First-principles data

Task: estimate the r2SCAN+rVV10 result for the etch step (*O)2SiF2 + CH3F(g) → (*O)SiF3 + *OCH3 (CH3F breaking the Si-O back bond; once the site has reacted with 1 HF) on amorphous SiO$_2$ with 4.1 × 10¹⁴ F atoms/cm² (reacting Si: initial d(Si-F) = 1.56, 1.57 Å, d(Si-O) = 1.60, 1.60 Å, 1.60 Å bond broken, 1.45 nm² supercell) (remark: one patch of a glass that a learned potential made; one site of one small amorphous model; the surface is metastable, as it has a lower form).
Answer: length of the newly formed Si–F bond in the product 1.56 Å and length of the newly formed O–C bond in the product 1.44 Å